Calculated properties

Within AM05, PtCuAl3 (P3m1) (remark: doubtful: it includes the strain energy of another functional's geometry) is found to have a formation enthalpy of -0.5 eV/atom. Al₂In₃P₅ (#8) was studied in vdW-DF3-opt1 (remark: doubtful: it includes the strain energy of another functional's geometry), where its formation enthalpy equals -0.4 eV/atom. C₃N₃P₂Ti₈ (#164) was studied in DFT (PBEsol), where its formation enthalpy equals -1.4 eV/atom. Within DFT (r2SCAN), Hf₂Si₂W (#127) is found to have a formation enthalpy of -0.7 eV/atom. Cd₄S₃Se₅Zn₄ (#156) was studied in DFT (r2SCAN), where its formation enthalpy equals -0.8 eV/atom. Within DFT (r2SCAN), Al₃Co₂ (#166) is found to have a formation enthalpy of -0.2 eV/atom. C₃Cr₂Ta₂ (#12) was studied in DFT (r2SCAN), where its formation enthalpy equals -0.4 eV/atom. Mo₃Nb₂W₂ (#12) was studied in hybrid DFT (HSE06) (remark: doubtful: it includes the strain energy of another functional's geometry), where its formation enthalpy equals -0.1 eV/atom. Within DFT (PBEsol), GaS₃Se₄Y₈ (#166) is found to have a formation enthalpy of -1.8 eV/atom. FrSnTe₃ (#2) was studied in optB86b-vdW (remark: doubtful: it includes the strain energy of another functional's geometry), where its formation enthalpy equals -0.4 eV/atom. Ge₈MoRu₆W (#146) was studied in MACE-MPA-0 (machine-learned potential), where its formation enthalpy equals -0.2 eV/atom. Within r2SCAN+D3(BJ), Li₄H₁₆AsP₃C₄O₁₂ (#1) is found to have a formation enthalpy of -1.3 eV/atom. Co₄CuNi (#156) was studied in MACE-MPA-0 (machine-learned potential), where its formation enthalpy equals 0.0 eV/atom. Al₃NiTi₂ (#194) was studied in SevenNet-0 (machine-learned potential), where its formation enthalpy equals -0.6 eV/atom. AlZnZr₂ (#139) was studied in r2SCAN+SOC, where its formation enthalpy equals -0.4 eV/atom. Within DFT (PBEsol), Cd₄LuNi₁₆Y₃ (#215) is found to have a formation enthalpy of -0.4 eV/atom.